Simulation summary

formula, space group, case, method, remark, result
gray selenium (Se), -, (0001)-plane biaxial strain: -2.4%, DFT-LDA, -, "strain energy per atom 5.353 meV atom⁻¹; average in-plane normal stress (+ tensile, − compressive) -1.296 GPa"
Sb6STe8, -, "sheet, +0.8% biaxial strain in its plane", DFT (PBEsol), -, strain energy per atom 0.867 meV atom⁻¹; average in-plane stress (tensile positive) 0.602 N/m
HgPbSe2, -, "2D slab, isotropic in-plane strain of -1.5%", PET-MAD-S 1.6 (machine-learned potential), -, strain energy per atom 3.511 meV atom⁻¹; average in-plane stress (tensile positive) -0.944 N/m
trigonal AlIn7P3Sb5, P3m1, "under biaxial strain of +2.4% in the (0001) plane, other dimensions fixed", DFT (PBEsol), -, "strain energy per atom 10.78 meV atom⁻¹; average in-plane normal stress (+ tensile, − compressive) 2.567 GPa"
cubic perovskite LaAlO3, -, +1% strain applied along the [110] axis, MACE-MPA-0+D3(BJ) (machine-learned potential), -, strain energy per atom 1.120 meV atom⁻¹; stress along the uniaxial loading direction (positive for tension) 3.280 GPa
trigonal Mo2W3TaN6, P3m1, (0001)-plane biaxial strain: +1.6%, PET-OMat-S (machine-learned potential), -, "strain energy per atom 8.652 meV atom⁻¹; average in-plane normal stress (+ tensile, − compressive) 8.201 GPa"
hexagonal W3V2N5, P-6m2, -1.2% strain applied along the [0001] axis, PET-MAD-S 1.6 (machine-learned potential), -, strain energy per atom 2.761 meV atom⁻¹; stress along the uniaxial loading direction (positive for tension) -7.578 GPa
rhombohedral PdRuSi4, R-3m, (0001)-plane biaxial strain: +1%, MACE-MPA-0 (machine-learned potential), doubtful: it relaxed to a cell whose proportions differ from the given one's by over 8%, "strain energy per atom 1.508 meV atom⁻¹; average in-plane normal stress (+ tensile, − compressive) 1.648 GPa"
monoclinic W2InCuO8, P2, -1% strain applied along the [001] axis, PET-OMAD-S+D3(BJ) (machine-learned potential), -, strain energy per atom 0.597 meV atom⁻¹; stress along the uniaxial loading direction (positive for tension) -1.684 GPa
orthorhombic Al2Ga2SbPAs2, Aem2, "under biaxial strain of -4.5% in the (010) plane, other dimensions fixed", GFN1-xTB (tight binding), -, "strain energy per atom 48.71 meV atom⁻¹; average in-plane normal stress (+ tensile, − compressive) -8.073 GPa"
orthorhombic Sn6SSe5, Amm2, "under biaxial strain of -3% in the (001) plane, other dimensions fixed", rev-vdW-DF2, -, "strain energy per atom 19.51 meV atom⁻¹; average in-plane normal stress (+ tensile, − compressive) -4.202 GPa"
γ-indium(II) selenide, R3m, -1% strain applied along the [11-20] axis, PBE+D3(BJ), -, strain energy per atom 0.502 meV atom⁻¹; stress along the uniaxial loading direction (positive for tension) -0.546 GPa
KSbN2O8, R-3, "+3% biaxial strain in the (0001) plane, other dimensions held", DFT (PBE), -, "strain energy per atom 8.553 meV atom⁻¹; average in-plane normal stress (+ tensile, − compressive) 3.670 GPa"
SiO2, I4/mmm, "-3% uniaxial strain along [100], other dimensions held", DFT (PBEsol), -, strain energy per atom 3.032 meV atom⁻¹; stress along the uniaxial loading direction (positive for tension) -1.215 GPa
tetragonal cerium(III) vanadate, I4_1/amd, (100)-plane biaxial strain: -1.6%, SevenNet-l3i5 (machine-learned potential), -, "strain energy per atom 5.979 meV atom⁻¹; average in-plane normal stress (+ tensile, − compressive) -4.188 GPa"
Pt, Fm-3m, +0.8% biaxial strain in the (001) plane, GFN1-xTB (tight binding), -, "strain energy per atom 0.182 meV atom⁻¹; average in-plane normal stress (+ tensile, − compressive) 0.155 GPa"
trigonal SnSi2Ge3, P3m1, "under biaxial strain of -2.4% in the (11-20) plane, other dimensions fixed", GFN1-xTB (tight binding), -, "strain energy per atom 15.40 meV atom⁻¹; average in-plane normal stress (+ tensile, − compressive) -4.352 GPa"
GeSc2Se2Te2, I-4m2, "+1.6% biaxial strain in the (001) plane, other dimensions held", DFT (PBE), -, "strain energy per atom 5.290 meV atom⁻¹; average in-plane normal stress (+ tensile, − compressive) 2.108 GPa"
hexagonal MoTiN2, P-6, -1% strain applied along the [1-100] axis, PET-OMat-S (machine-learned potential), -, strain energy per atom 0.994 meV atom⁻¹; stress along the uniaxial loading direction (positive for tension) -3.163 GPa
Sn5S3Se7, Cm, +6.75% shear strain between [010] and [100], MACE-MPA-0+D3(BJ) (machine-learned potential), -, strain energy per atom 8.680 meV atom⁻¹; shear stress σs 1.689 GPa
MgZnO2, R-3m, -3% uniaxial strain along [0001], DFT-LDA, -, strain energy per atom 7.733 meV atom⁻¹; stress along the uniaxial loading direction (positive for tension) -8.758 GPa
Pb4SeSTe2, P4/mmm, +1.5% shear strain between [001] and [110], GFN1-xTB (tight binding), -, strain energy per atom 0.292 meV atom⁻¹; shear stress σs 0.220 GPa
monoclinic Pd3Pt2Mn5, P2/m, (010)-plane biaxial strain: +2.4%, SevenNet-0 (machine-learned potential), -, "strain energy per atom 6.771 meV atom⁻¹; average in-plane normal stress (+ tensile, − compressive) 3.202 GPa"
Ni6MoSi6, P6/mmm, +1.2% biaxial strain in the (0001) plane, DFT (PBE), -, "strain energy per atom 3.718 meV atom⁻¹; average in-plane normal stress (+ tensile, − compressive) 4.189 GPa"
brucite MgH2O2, P-3m1, +2.25% shear strain between [0001] and [1-100], PBE+D3(BJ), -, strain energy per atom 0.364 meV atom⁻¹; shear stress σs 0.650 GPa
tetragonal Ga3InN4, P-4m2, "under biaxial strain of +2.4% in the (001) plane, other dimensions fixed", SevenNet-l3i5 (machine-learned potential), -, "strain energy per atom 15.35 meV atom⁻¹; average in-plane normal stress (+ tensile, − compressive) 7.657 GPa"
copper monoiodide, -, "2D slab, in-plane uniaxial ε = -1.5%, ⊥ shortest lattice translation", PBEsol+D3(BJ), -, "strain energy per atom 1.291 meV atom⁻¹; in-plane uniaxial stress (+ tensile, − compressive) -0.624 N/m"
cubic Zn3O4, Fd-3m, "under biaxial strain of +2.4% in the (111) plane, other dimensions fixed", RPBE, -, "strain energy per atom 11.21 meV atom⁻¹; average in-plane normal stress (+ tensile, − compressive) 5.989 GPa"
alpha-aluminum(III) oxide, R-3c, (0001)-plane biaxial strain: -1.2%, rigid-ion Morse (force field), -, "strain energy per atom 4.590 meV atom⁻¹; average in-plane normal stress (+ tensile, − compressive) -7.471 GPa"
NiAs-type manganese monoselenide, -, -1% strain applied along the [1-100] axis, PET-OMat-S (machine-learned potential), -, strain energy per atom 0.378 meV atom⁻¹; stress along the uniaxial loading direction (positive for tension) -0.650 GPa
monoclinic InNa5Ge2, P2_1/m, +1.6% strain applied along the [100] axis, MACE-MPA-0 (machine-learned potential), -, strain energy per atom 0.500 meV atom⁻¹; stress along the uniaxial loading direction (positive for tension) 0.350 GPa
rhombohedral Sn7Si9, R3m, (0001)-plane biaxial strain: -1.5%, GFN1-xTB (tight binding), -, "strain energy per atom 3.279 meV atom⁻¹; average in-plane normal stress (+ tensile, − compressive) -1.385 GPa"